Computed values

| formula | space group | case | functional | remark | result |
|---|---|---|---|---|---|
| one Ag atom on free-standing graphene with a single C vacancy whose 3 rim atoms are replaced by N | - | where it lands, in a periodic sheet of 71 atoms | r2SCAN+rVV10 | - | work function on the adatom side of the sheet 3.85 eV |
| an adlayer of CH3CH(CH2)CH3 on Al-terminated γ-TiAl(110) | - | 1.37 nm² cell | rev-vdW-DF2 | - | work function of the adsorbate-covered surface at 0.7 per nm² 4.35 eV; mean atoms-in-molecules (Bader) net charge per adsorbate at 0.7 per square nanometre -0.74 e |
| single Ca adatom on suspended graphene containing a triple vacancy | - | adsorption site, 69-atom periodic sheet | r2SCAN+rVV10 | - | work function on the adatom side of the sheet 3.27 eV |
| CH adlayer on the Ir(111) surface | - | surface cell area 1.03 nm² | rev-vdW-DF2 | - | work function of the adsorbate-covered surface at 7.8 per nm² 4.19 eV; mean atoms-in-molecules (Bader) net charge per adsorbate at 7.8 per square nanometre -0.30 e; work function of the adsorbate-covered surface at 9.7 per nm² 3.87 eV; mean atoms-in-molecules (Bader) net charge per adsorbate at 9.7 per square nanometre -0.30 e; work function of the adsorbate-covered surface at 11.6 per nm² 3.60 eV; mean atoms-in-molecules (Bader) net charge per adsorbate at 11.6 per square nanometre -0.30 e |
| NH adlayer on the W(110) surface | - | surface cell area 1.14 nm² | rev-vdW-DF2 | - | work function of the adsorbate-covered surface at 0.9 per nm² 4.76 eV; mean atoms-in-molecules (Bader) net charge per adsorbate at 0.9 per square nanometre -0.97 e; work function of the adsorbate-covered surface at 3.5 per nm² 4.01 eV; mean atoms-in-molecules (Bader) net charge per adsorbate at 3.5 per square nanometre -0.97 e; work function of the adsorbate-covered surface at 5.3 per nm² 3.53 eV; mean atoms-in-molecules (Bader) net charge per adsorbate at 5.3 per square nanometre -0.97 e |
| adlayer of iPr-amd on Al-terminated θ-CuAl2(001) | - | 1.83 nm² cell, iPr-amd: N,N'-diisopropylacetamidinate | rev-vdW-DF2 | the surface itself rearranges; at best metastable in rev-vdW-DF2; may be far too high, as forms that rebuild the surface were set aside | work function of the adsorbate-covered surface at 2.7 per nm² 2.39 eV |
| adsorbed layer of O atoms on N/Ti-terminated TiN(100) | - | surface cell area 1.07 nm² | rev-vdW-DF2 | - | work function of the adsorbate-covered surface at 0.9 per nm² 4.08 eV; mean atoms-in-molecules (Bader) net charge per adsorbate at 0.9 per square nanometre -0.92 e; work function of the adsorbate-covered surface at 3.7 per nm² 6.49 eV; mean atoms-in-molecules (Bader) net charge per adsorbate at 3.7 per square nanometre -0.84 e; work function of the adsorbate-covered surface at 5.6 per nm² 7.63 eV; mean atoms-in-molecules (Bader) net charge per adsorbate at 5.6 per square nanometre -0.79 e |
| initially bare Al(110), after adsorbing 13.3 F per nm² | - | 0.90 nm² cell | r2SCAN+rVV10 | a rebuilt layer, which a real surface needn't reach; this method missed its lab check on level shifts | electron work function 4.95 eV; work-function difference, modified minus unmodified surface 0.78 eV |
| RhAl(110) slab with Al/Rh termination and a NH adsorbate layer | - | surface cell area 1.01 nm² | rev-vdW-DF2 | the surface itself rearranges; may be far too high, as forms that rebuild the surface were set aside | work function of the adsorbate-covered surface at 13.8 per nm² 3.89 eV; mean atoms-in-molecules (Bader) net charge per adsorbate at 13.8 per square nanometre -1.19 e |
| RuAl | Pm-3m | isolated [100] nanowire with a diameter of 1.47 nm, made, 38 atoms per unit cell, composition Al19Ru19 | DFT (r2SCAN) | this method missed its lab check on elements' work functions; magnetic here, unlike the bulk, perhaps spuriously | Φ 4.34 eV |
| (110)-oriented RuO2 with a clean surface | - | 1.18 nm² surface cell | rev-vdW-DF2//r2SCAN+rVV10 | - | electron work function 5.77 eV |
| Cu lattice-matched in-plane to an Ni(100) substrate | - | 1 ML film | r2SCAN+rVV10 | - | electron work function 4.74 eV; shortest distance between the first layer and substrate Ni atoms 2.47 Å; atoms-in-molecules (AIM) charge per atom of the first layer -0.01 e; layer-resolved Hirshfeld spin moment per atom of the top layer, absolute value 0.02 Bohr magnetons; d-band center of the top layer relative to the Fermi level -2.42 eV |
| epitaxial Rh film lattice-matched in plane to bare cubic TaN(100) | - | 3-monolayer film | r2SCAN+rVV10 | includes a change of the substrate itself; a form with a torn or sheared substrate is lower; a soft, vacancy-free slab, unlike the real crystal; the slab's layers can slide, which moves energies by 0.2 eV | electron work function 4.38 eV; shortest distance between the first layer and substrate N atoms 2.08 Å; atoms-in-molecules (AIM) charge per atom of the first layer -0.31 e; layer-resolved Hirshfeld spin moment per atom of the top layer, absolute value 0.71 Bohr magnetons; d-band center of the top layer relative to the Fermi level -1.94 eV |
| Ti5Si3(0001) slab with Si/Ti termination and a CH3C adsorbate layer | - | surface cell area 1.44 nm² | rev-vdW-DF2 | the program warned about an electronic state | work function of the adsorbate-covered surface at 0.7 per nm² 4.33 eV; mean atoms-in-molecules (Bader) net charge per adsorbate at 0.7 per square nanometre -1.23 e; work function of the adsorbate-covered surface at 2.8 per nm² 3.74 eV; mean atoms-in-molecules (Bader) net charge per adsorbate at 2.8 per square nanometre -1.40 e; work function of the adsorbate-covered surface at 5.6 per nm² 3.23 eV; mean atoms-in-molecules (Bader) net charge per adsorbate at 5.6 per square nanometre -1.52 e |
| MoP | P-6m2 | free-standing 0.56 nm thick (10-10) film, 4 atomic layers, unlike faces with the top one P-terminated | PBEsol on rescaled r2SCAN geometries | this method missed its lab check on elements' work functions | average work function of the top and bottom surfaces 4.85 eV |
| Co | Fm-3m | unsupported 0.8-nm-thick nanosheet with (111) faces, made, thickness of 4 atomic planes | DFT (PBEsol) | this method missed its lab check on elements' work functions | Φ 5.12 eV |
| an adlayer of dmbd on Ru/Si-terminated CsCl-type RuSi(110) | - | 1.7 nm² cell, dmbd: 2,3-dimethylbutadiene | rev-vdW-DF2 | - | work function of the adsorbate-covered surface at 0.6 per nm² 4.53 eV; mean atoms-in-molecules (Bader) net charge per adsorbate at 0.6 per square nanometre -0.19 e; work function of the adsorbate-covered surface at 1.2 per nm² 4.12 eV; mean atoms-in-molecules (Bader) net charge per adsorbate at 1.2 per square nanometre -0.24 e; work function of the adsorbate-covered surface at 1.8 per nm² 3.70 eV; mean atoms-in-molecules (Bader) net charge per adsorbate at 1.8 per square nanometre -0.28 e |
| clean Rh(100) surface after uptake of 7.0 O atoms/nm² | - | 1.15 nm² surface cell | RPBE//r2SCAN+rVV10 | r2SCAN+rVV10 missed its lab check on level shifts | electron work function 5.42 eV; work-function difference, modified minus unmodified surface 0.50 eV |
| CoSi | P213 | free-standing 0.51 nm thick (111) film, 8 atomic layers, unlike faces with the top one Co-terminated and cut 0.71 Å above the next Si layer | RPBE on rescaled r2SCAN geometries | this method missed its lab check on elements' work functions | average work function of the top and bottom surfaces 4.67 eV |
| an adlayer of OH on Al-terminated Al3Ti(110) | - | 1.4 nm² cell | rev-vdW-DF2 | the surface itself rearranges; lies above a mixture of thinner and denser layers in rev-vdW-DF2 | work function of the adsorbate-covered surface at 6.4 per nm² 3.40 eV; work function of the adsorbate-covered surface at 8.6 per nm² 3.07 eV; mean atoms-in-molecules (Bader) net charge per adsorbate at 8.6 per square nanometre -0.93 e |
| CoAl(110) slab with Al/Co termination and a CH3C adsorbate layer | - | surface cell area 0.91 nm² | rev-vdW-DF2 | the program warned about an electronic state | work function of the adsorbate-covered surface at 5.5 per nm² 3.53 eV; mean atoms-in-molecules (Bader) net charge per adsorbate at 5.5 per square nanometre -0.82 e; work function of the adsorbate-covered surface at 6.6 per nm² 3.48 eV; mean atoms-in-molecules (Bader) net charge per adsorbate at 6.6 per square nanometre -0.88 e; work function of the adsorbate-covered surface at 7.7 per nm² 3.37 eV; mean atoms-in-molecules (Bader) net charge per adsorbate at 7.7 per square nanometre -0.88 e |
| atomic H adlayer on the Si/Ti-terminated C54-TiSi2(131) surface (a < b < c) | - | surface cell area 1.11 nm² | rev-vdW-DF2 | - | work function of the adsorbate-covered surface at 0.9 per nm² 4.42 eV; mean atoms-in-molecules (Bader) net charge per adsorbate at 0.9 per square nanometre -0.51 e; work function of the adsorbate-covered surface at 2.7 per nm² 4.35 eV; mean atoms-in-molecules (Bader) net charge per adsorbate at 2.7 per square nanometre -0.58 e; work function of the adsorbate-covered surface at 5.4 per nm² 4.49 eV; mean atoms-in-molecules (Bader) net charge per adsorbate at 5.4 per square nanometre -0.58 e |
| CH3O overlayer on ZrSi2(021) (Si termination, c < a < b) | - | surface cell area 0.92 nm² | rev-vdW-DF2 | the surface itself rearranges | work function of the adsorbate-covered surface at 9.8 per nm² 2.70 eV; mean atoms-in-molecules (Bader) net charge per adsorbate at 9.8 per square nanometre -0.83 e; work function of the adsorbate-covered surface at 10.9 per nm² 2.56 eV; mean atoms-in-molecules (Bader) net charge per adsorbate at 10.9 per square nanometre -0.83 e |
| Au | Fm-3m | isolated [100] nanowire with a diameter of 0.47 nm, made, 4 atoms/cell | PBEsol on rescaled r2SCAN geometries | this method missed its lab check on elements' work functions | Φ 5.26 eV |